Computed values

1. TiCuLaBaO6 [P4/mmm], species: O2, start: crystal: r²SCANh (remark: the crystal is unstable) ΔE for O2 release -0.40 eV per molecule